Simulation summary

At the HSE06 at r2SCAN's lattice level, B on Si's site next to P on Si's site in α-quartz SiO2 (space group P3221) (charge +1, C1 symmetry) shows an average distance between the defect P atom and 4 neighboring O atoms of 1.530 angstrom and an average distance between the defect B atom and 3 neighboring O atoms of 1.440 angstrom.
According to r2SCAN+rVV10, the reaction O-H* + O-SiH2(NEt2)* → (O)2SiH2* + HNEt2 (later ligand exchange; following O-H* + SiH2(NEt2)2 → O-SiH2(NEt2)* + HNEt2; the grafted Si is bonded to one O of the surface) on amorphous InGaZnO<sub>4</sub> with 6.9 OH/nm² (cell cross-section 1.16 nm² parallel to the surface) (remark: may be largely strain; one patch of a glass that a learned potential made) has a Si-O internuclear distance across the new bond in the optimized product structure of 1.68 angstrom.
At the r2SCAN on HSE06 geometries level, As replacing Al in AlN (charge -3, spin 1/2, about C1 symmetry, nucleus: Al with 4 N at 1.87 to 1.95 Å and 1 As at 2.52 Å, 2.52 Å from the atom with the most spin) (remark: this charge is never the stable one) shows a quadrupole coupling constant C<sub>Q</sub>(²⁷Al) of -4.29 MHz and an atomic spin population (Voronoi partitioning) of 0.089 electrons.
According to PBEsol + defect scattering theory, vanadium replacing Al in cubic NiAl (space group Pm-3m, cubic) (remark: not checked against measurements) has a residual resistivity per atomic percent in the dilute limit of 11.6 μΩ cm per at.%.
According to r2SCAN, an O atom (bonded to 4 Zn; 3.66 Å from the defect) at interstitial H (charge -1; as a hydroxyl; nearest metals Zn at 2.4 Å, Zn at 2.6 Å, Zn at 2.7 Å, Zn at 2.7 Å and Zn at 2.9 Å) in amorphous In-Zn oxide (In:Zn = 1:1) (remark: not checked against measurements; a learned potential made the glass; it may ionize in a larger cell; metals trap two of the electrons, and in HSE06 such forms are almost never as stable as charge +1; includes a lasting rearrangement of the glass; without the cell's charged background, about 0.2 eV higher per unit of positive charge; with the core hole its sign may differ) has an initial-state chemical shift of the O 1s binding energy from its mean in the defect-free film of 0.06 eV and an initial-state ΔBE(O 1s) vs. the same atom without the defect of 0.13 eV.
At the r2SCAN+rVV10 level, the reaction [C4H9S]* + HfCp(OMe)3 → OMe* + [C4H9S]Hf(C5H5)(OMe)2 (HfCp(OMe)3 = (cyclopentadienyl)trimethoxohafnium) at a full inhibitor layer of butanethiol (bound by BuSH → C4H9S* + ½ H2; 5.7 per nm²), less one molecule per cell, on clean (0001) facet of Ru (cell footprint 1.57 nm²) (remark: not checked against measurements; from a constrained structure, not a true saddle; the true top may be higher) shows an E<sub>TS</sub> − E(separated reactants) of 2.06 eV and a reaction barrier from the adsorbed state of 2.79 eV.
According to RPBE on r2SCAN geometries, Ag replacing N in tetragonal Ta<sub>4</sub>N<sub>5</sub> (space group I4/m, tetragonal) (lowest-energy inequivalent site) (remark: not checked against measurements) has a solution energy of Ag relative to bulk Ag and N<sub>2</sub> of 4.54 eV.
At the optB88-vdW//r2SCAN+rVV10 level, the reaction MoO2Cl2 → MoO2Cl* + Cl* at a full inhibitor layer of butylphosphonic acid (bound by BuPO3H2 → PC4H10O3* + ½ H2; 5.9 per nm²), less one molecule per cell, on bare Mo(110) (1.54 nm² cell) (remark: not checked against measurements; the reference layer relaxed to a lower form; the top may be a constrained point on the way into the layer) shows an E<sub>TS</sub> − E(separated reactants) of 0.66 eV.